DFT results

HSE gives a P atom occupying a N lattice site neighboring a Li atom occupying a Ga lattice site in wurtzite gallium(III) nitride (charge -1, spin 1/2, about C3v symmetry, nucleus: Li with 3 N at 1.95 to 1.96 Å, 1 P at 2.37 Å and 3 Ga at 2.69 Å, part of the defect, 2.37 Å from the atom with the most spin) an isotropic ⁷Li hyperfine coupling a of -4.84 MHz, an axial ⁷Li hyperfine coupling b (A∥ = a + 2b) of 2.36 MHz, a quadrupole coupling eQVzz/h of ⁷Li of -0.39 MHz, a field-gradient asymmetry η of 0.00, a net spin on the atom (in its Voronoi cell) of 0.043 electrons and a net s spin on the atom (in its PAW sphere) of -0.001 electrons.